formula  case  method  remark  specific resistance added to the clean boundary's [fΩ m²]  specific resistance [fΩ m²]  mean electron reflection probability [%]  Landauer conductance per area [×10¹⁵ S/m²]
Al solute at the bcc Mo Σ17(530)[001] STGB  substitutional at Mo site, 1.15 solute atoms/nm²  PBEsol + Landauer transport  the same calculation in r2SCAN missed its lab check on pure metals' clean boundaries; may not be converged  0.109  0.920  53.2  0.5787
tantalum at a Σ3 (112)[1-10] symmetrical tilt grain boundary in face-centered cubic rhodium  substitutional at Rh site, 1.41 solute atoms/nm²  LAK + Landauer transport  the same calculation in r2SCAN missed its lab check on pure metals' clean boundaries; the solute hardly binds there; the solute's site lies off the boundary plane; may not be converged  0.066  0.413  49.1  1.188
Cu at the Σ9 (221)[1-10] symmetric tilt boundary in face-centred cubic Ir  substitutional at Ir site, 1.13 solute atoms/nm²  r2SCAN + Landauer transport  this method missed its lab check on pure metals' clean boundaries; may not be converged  0.013  0.647  55.9  0.8635
C at the Σ13 (431) symmetric tilt boundary with a [-111] tilt axis in bcc tungsten  interstitial segregant, 3.91 atoms/nm² of boundary  LAK + Landauer transport  the same calculation in r2SCAN missed its lab check on pure metals' clean boundaries; the solute changed the boundary's structure; the functionals differ widely on the added resistance; may not be converged  -0.16  1.74  55.5  0.3195